First-principles data

F8 Hf1 Si1 (space group Pnma); r2SCAN+rVV10; magnetization M: 0.00 μB/atom
Fe2Re4O16(O2)·12H2O (space group P-1); r2SCAN+rVV10; magnetization M: 0.00 μB/atom
Mo4B (space group Pmmn); DFT (r2SCAN); magnetization M: 0.00 μB/atom
Mn1 O4 Ti1 (space group Cmmm); r2SCAN+U; magnetization M: 0.00 μB/atom
MnO (manganese(II) oxide) (space group P6₃/m); r2SCAN+U; magnetization M: 0.00 μB/atom
La2 O5 Zr1 (space group Pmmn); DFT (r2SCAN); magnetization M: 0.00 μB/atom
BaO (barium oxide) (space group Amm2); DFT (r2SCAN); magnetization M: 0.00 μB/atom
FeTa2O6 (space group P-1); r2SCAN+U+rVV10 (remark: the magnetic order is undecided); magnetization M: 0.44 μB/atom
Ge1 S6 Si1 Sn1 (space group P1); r2SCAN+rVV10; magnetization M: 0.00 μB/atom
Rh2 Se1 Si2 (space group P2₁/m); r2SCAN+rVV10; magnetization M: 0.00 μB/atom
VOF (vanadium(III) oxyfluoride) (space group P2₁); r2SCAN+U; magnetization M: 0.00 μB/atom
Ba1 O5 Ru2 (space group P3m1); DFT (r2SCAN) (remark: the magnetic order is undecided); magnetization M: 0.06 μB/atom
ZnGa2GeN4 (space group Pmn21); DFT (r2SCAN); magnetization M: 0.00 μB/atom
antiperovskite Mn3ZnN (space group Pm-3m); DFT (r2SCAN); magnetization M: 0.00 μB/atom
WOs (space group Pmma); DFT (r2SCAN); magnetization M: 0.00 μB/atom
Ni1 O5 Zr2 (space group Cmcm); r2SCAN+U; magnetization M: 0.00 μB/atom
Ge2SeS (space group Pmn21); rev-vdW-DF2; magnetization M: 0.00 μB/atom
Ga1 Sb1 Si1 (space group P3); r2SCAN+rVV10; magnetization M: 0.00 μB/atom
B2 Rh1 Sc3 (space group Pnma); DFT (r2SCAN) (remark: the magnetic order is undecided); magnetization M: 0.13 μB/atom
Ru2VO4F2 (space group Pbcn); r2SCAN+U (remark: the magnetic order is undecided); magnetization M: 0.00 μB/atom
Ca1 Mg2 P2 (space group P-3m1); DFT (r2SCAN); magnetization M: 0.00 μB/atom
Hg1 Na2 Sn1 (space group Cmcm); r2SCAN+rVV10; magnetization M: 0.00 μB/atom
Ba3 In1 Sb4 Y1 (space group P-43n); DFT (r2SCAN); magnetization M: 0.00 μB/atom
Co1 Fe7 Zr4 (space group P-3m1); DFT (r2SCAN); magnetization M: 1.21 μB/atom
Cu1 N1 Sr1 (space group P4₂/mmc); DFT (r2SCAN); magnetization M: 0.00 μB/atom
Be₃P₂ (beryllium phosphide) (space group I-42d); r2SCAN+rVV10; magnetization M: 0.00 μB/atom
Cr3 Mg1 S4 (space group C2/c); DFT (r2SCAN); magnetization M: 0.00 μB/atom
Au1 Ga1 O5 Si1 (space group P2₁/c); r2SCAN+rVV10; magnetization M: 0.00 μB/atom
Tl2Se (space group P63/mmc); r2SCAN+rVV10; magnetization M: 0.00 μB/atom
Ag2 O5 Pt1 Zr1 (space group Pnma); DFT (r2SCAN); magnetization M: 0.00 μB/atom
As1 Sb3 Th3 (space group R3c); r2SCAN+rVV10; magnetization M: 0.00 μB/atom
Fe1 Ga1 Ge1 Mo1 Ru3 Ti1 (space group P4/nmm); DFT (r2SCAN) (remark: the magnetic order is undecided); magnetization M: 0.00 μB/atom